Simulation summary

Formula	Symmetry	System	Method	Result
lithium scandium manganese sulfide (Li2ScMnS4)	#10	point defect Cd_Sc, 1 in 4	r²SCAN	DOS near EF (about ±0.4 eV) 0.190 states/eV per atom; spin polarization near the Fermi level 96.67 %; net spin magnetic moment per cell 15 μB; maximum local spin moment 3.776 μB
Fr4Mg2Se3S	Cm	-	r²SCAN	harmonic average of the effective mass of holes over crystal directions 1.452 m_0; energy of mixing ΔE_mix (reference states: Fr2MgS2 and Fr2MgSe2, both in space group Ibam) 1.099 meV atom⁻¹
GeSi4C4Sn	#82	point defect Pb_Ge, 1 in 4	DD-r2SCANH	computed maximum bandgap in the neighbourhood of the Fermi energy 1.492 eV; computed E_LUMO − E_HOMO 1.492 eV
NaK2SbO4(100) surface	#82	12.2 Å film	GGA-PBEsol	average nearest-neighbor distance 2.125 Å; film thickness (nucleus to nucleus) 10.78 Å; separation of the closest pair of atoms 1.873 Å
NiAgCu5 intermetallic	#160	-	GGA-PBEsol	magnetic moment per atom 0.03 μ_B/atom
Ga4NAs2Sb	#82	point defect O_N, 1 in 4	SevenNet-0+D3(BJ) (machine-learned potential)	substitutional energy -2.18 eV
Mg4Zn4Te3Se5	P1	-	HSE06	formation energy from the elements -1.00 eV/atom
MgPtPdAu intermetallic	#47	-	r²SCAN	DOS near EF (about ±0.4 eV) 0.539 states/eV per atom